Simulation summary

| Crystal | Symmetry | Functional | Result |
|---|---|---|---|
| TaBiRa₂O₆ | C2/m | r2SCAN meta-GGA | electron effective mass 0.77 electron masses |
| InScS₃ | P2₁/m | r²SCAN+rVV10 | electron mass within layers 0.79 m_e; electron density of states mass 1.9 m_e; effective density of conduction states at 300 K 6.7e+19 per cm³; distance to the next conduction band 0.00 eV; hole mass 0.84 m_e; hole mass within layers 2.2 m_e |
| YScPtAu | P4mm | r2SCAN meta-GGA | bulk modulus 117 GPa |
| C₁₆H₂₁NO₂ | P2₁ | r²SCAN+rVV10 | energy above hull 142 meV/atom; cohesive energy 4.74 eV/atom; density 1.31 g/cm³ |
| TbCo4B | P6/mmm | r2SCAN meta-GGA | site moments without 4f moments (B) -0.08 μB |
| Zn₉Ni₂Zr₃ | Immm | r2SCAN meta-GGA | nearest neighbours (Zn–Zn) 2.42 Å; nearest neighbours (Ni–Zn) 2.49 Å; nearest neighbours (Zr–Ni) 2.70 Å; nearest neighbours (Zr–Zn) 2.91 Å |
| NH₇F₄ | R3c | r²SCAN+rVV10 | field gradient Vzz (N) 0.049 ×10²¹ V/m²; field gradient's asymmetry (N) 0.00; quadrupole coupling size (N) 0.024 MHz; highest NQR line (N) 0.018 MHz |
| RhNi₂W | Pnma | r2SCAN meta-GGA | plasma frequency 3.24 eV; rms Fermi velocity 2.80 ×10⁵ m/s; resistivity times mean free path 14.5 ×10⁻¹⁶ Ω m²; lowest plasma frequency 2.55 eV; highest plasma frequency 3.55 eV; resistivity times mean free path along best axis 11.8 ×10⁻¹⁶ Ω m² |